First-principles data

At the DFT (LDA) level, the (11-20) surface of ScAu2AgGa2 (P-3m1) (4.4 Å film) shows a density of states within about 0.2 eV of the Fermi level of 0.634 states/eV per atom.
At the HISS level, the (110) surface of Mg4GaSn5 (P4/mmm) (9.4 Å film) (remark: doubtful) shows a density of states within about 0.2 eV of the Fermi level of 0.287 states/eV per atom.
At the DFT-r2SCAN level, the (10-11) surface of Co2PdNi2 (R-3m) (4.4 Å film) shows a density of states within about 0.2 eV of the Fermi level of 0.797 states/eV per atom, a spin polarisation near the Fermi level of -62.67 % and a largest spin moment on one atom of 2.097 μB.
At the HSEsol level, BaMg2Si2 (I4/mmm) shows a density of states within about 0.2 eV of the Fermi level of 0.131 states/eV per atom.
According to SOGGA, NbW (Amm2) has a density of states within about 0.2 eV of the Fermi level of 0.655 states/eV per atom.
According to mBEEF, the (001) facet of WAl intermetallic (Fd-3m) (10.9-Å-thick slab) (remark: doubtful) has a density of states within about 0.2 eV of the Fermi level of 0.535 states/eV per atom.
At the PBEsol+SOC level, a film, in (100) orientation, of PdNi4 intermetallic (t_film ≈ 7 Å, surface ∥ parent {211}_cubic, outermost Ni → Pt) shows a density of states within about 0.2 eV of the Fermi level of 1.722 states/eV per atom, a largest spin moment on one atom of 0.747 μB and a largest orbital moment on one atom, in size of 0.110 μB.
At the DFT-r2SCAN level, the (10-10) facet of EuHgPb intermetallic (P63mc) (12.9-Å-thick slab) (remark: doubtful: the average over energy may be far from the value at the Fermi level itself, and can even change the other way) shows a density of states within about 0.2 eV of the Fermi level of 1.071 states/eV per atom and a spin polarisation near the Fermi level of 79.69 %.
At the DFT-PBEsol level, the (110) facet of V2Sn intermetallic (I4/mmm) (4.6-Å-thick slab) shows a density of states within about 0.2 eV of the Fermi level of 1.721 states/eV per atom.
According to r2SCAN-L, the (100) facet of Pt2NiCu3 intermetallic (C2/m) (15.6-Å-thick slab) has a density of states within about 0.2 eV of the Fermi level of 0.665 states/eV per atom.
At the r2SCAN+SOC level, the (110) surface of TiNb2Mo3 (P4/mmm) (9.0 Å film) shows a density of states within about 0.2 eV of the Fermi level of 0.988 states/eV per atom.
According to DFT-PBEsol, a film, in (100) orientation, of LaAg4Al2 intermetallic (roughly 10 angstroms thick, using the ordered phase's crystallographic axes, outermost silver atoms replaced by gold) (remark: doubtful) has a density of states within about 0.2 eV of the Fermi level of 0.552 states/eV per atom.
At the DFT (LDA) level, a film, in (001) orientation, of NiCu intermetallic (~12 Å thick, outermost Cu replaced by Ag) shows a density of states within about 0.2 eV of the Fermi level of 1.435 states/eV per atom, a spin polarisation near the Fermi level of -37.26 % and a largest spin moment on one atom of 0.326 μB.
According to r2SCAN+D3(BJ)-ATM, the V(001) surface (Pm-3n) (4.1-Å-thick slab) has a density of states within about 0.2 eV of the Fermi level of 1.721 states/eV per atom.
According to DFT-PBEsol, the (10-10) facet of titanium niobium carbide (TiNb2C) (P63/mmc) (10.6-Å-thick slab) has a density of states within about 0.2 eV of the Fermi level of 1.181 states/eV per atom.
According to DFT-r2SCAN, the (100) facet of titanium silicide (Ti5Si) (Cmmm) (9.8-Å-thick slab) has a density of states within about 0.2 eV of the Fermi level of 1.245 states/eV per atom.
According to DFT-r2SCAN, the alpha-O4Sr2V(001) surface (I4/mmm) (6.3-Å-thick slab) has a density of states within about 0.2 eV of the Fermi level of 0.375 states/eV per atom, a spin polarisation near the Fermi level of 96.65 % and a largest spin moment on one atom of 0.972 μB.
At the DFT (LDA) level, the (10-10) facet of IrRhPd intermetallic (P-3m1) (4.7-Å-thick slab) shows a density of states within about 0.2 eV of the Fermi level of 1.575 states/eV per atom.
According to DFT-HSE06, the (010) facet of V4Cr3 intermetallic (Cm) (7.2-Å-thick slab) has a density of states within about 0.2 eV of the Fermi level of 0.671 states/eV per atom.
At the DFT-PBEsol level, the (100) facet of NbNiAl2 intermetallic (I-4m2) (7.5-Å-thick slab) shows a density of states within about 0.2 eV of the Fermi level of 0.903 states/eV per atom.
According to HSE12s, a film, in (001) orientation, of Fe2Pd6Ag intermetallic (roughly 8 angstroms thick, using the ordered phase's crystallographic axes, outermost iron atoms replaced by manganese) has a density of states within about 0.2 eV of the Fermi level of 0.301 states/eV per atom, a spin polarisation near the Fermi level of -33.45 % and a largest spin moment on one atom of 4.589 μB.
According to DFT-PBEsol, the (110) facet of Ba2LaAu intermetallic (P4mm) (5.5-Å-thick slab) has a density of states within about 0.2 eV of the Fermi level of 1.600 states/eV per atom.
At the DFT (LDA) level, iridium palladium telluride (IrPd2Te6) (P-31m) shows a density of states within about 0.2 eV of the Fermi level of 0.436 states/eV per atom.
According to DFT-PBEsol, the (11-20) facet of Cu4Al3 intermetallic (R3m) (4.1-Å-thick slab) (remark: doubtful) has a density of states within about 0.2 eV of the Fermi level of 0.378 states/eV per atom.